Calculated properties

[GGA-PBEsol] Cu2GeO3 (Cc): shear modulus (Hill average) = 22.59 GPa, Young's modulus (Hill average) = 61.54 GPa, Poisson's ratio (Hill average) = 0.362, longitudinal speed of sound in a polycrystal = 4.319 km/s, transverse speed of sound in a polycrystal = 2.007 km/s, elastic Debye temperature = 292.1 K
[B1WC] beryllium mercury telluride Be2Hg5Te7 (Cm), neutral Hg-site vacancy (site 4 of 5), 42-atom cell (remark: doubtful): net spin moment of the cell = 0.000 μB
[r2SCAN+D3(BJ)] niobium(V) oxide (P-1): calculated widest gap near the Fermi level = 2.847 eV, calculated gap between filled and empty levels = 2.847 eV; vs experimental value: Nb2O5 (phase not stated): band gap = 3.4 eV (n-type)
[SCAN] scandium tantalum niobium oxide Sc2TaNbO8 (Immm), N-for-O substitution (next to 2 Sc and 1 Ta), 12.5% N: net spin moment of the cell = 1 μB, largest spin moment on one atom = 0.559 μB
[WC] VSe (Cmcm), Mo substituting for V, 1 in 16 (remark: doubtful: it includes the strain energy of another functional's geometry): substitution energy = 1.84 eV
[GGA-PBEsol] Nb-Au compound NbAu4 (I4/m), (110) face, 9.0 Å film: calculated band gap = 0.00 eV
[GGA-PBEsol] Fe-Co-Pd-Ni compound Fe4CoPdNi2 (I4mm), (100) face, 3.6 Å film: net magnetic moment = 1.89 μB/atom
[r2SCAN+SOC] BaMgAg (I4/mmm), (100) surface, 9.4 Å film: work function = 2.64 eV
[HSE] Au-Zn compound Au4Zn (R-3m), (10-11) face, 7.5 Å film: density of states within about 0.2 eV of the Fermi level = 0.287 states/eV per atom
[r2SCAN+D3(BJ)] HfSTe (P3m1), 2D form, 1 layer: mean distance to the nearest neighbour = 2.658 Å, height between the outermost atoms = 3.154 Å, lattice constant a = 3.806 Å
[GGA-PBEsol] magnesium gallium aluminum oxide Mg2Ga3AlO8 (C2/m), neutral Mg-site vacancy, 28-atom cell: calculated widest gap near the Fermi level = 2.480 eV, calculated gap between filled and empty levels = 0.000 eV
[HISS] YB (Cmcm), (100) surface, 7.0 Å film: calculated band gap = 0.00 eV